{"formula": "AgC3N2H6S", "sg": "P-1", "xc": "r²SCAN+rVV10", "4d orbital population per Ag atom (occupied states)": 9.9, "VBM-referenced center of mass of the occupied Ag 4d partial DOS [eV]": -2.27, "2p orbital population per C atom (occupied states)": 2.7, "VBM-referenced center of mass of the occupied C 2p partial DOS [eV]": -4.95, "2p orbital population per N atom (occupied states)": 3.9, "VBM-referenced center of mass of the occupied N 2p partial DOS [eV]": -4.69}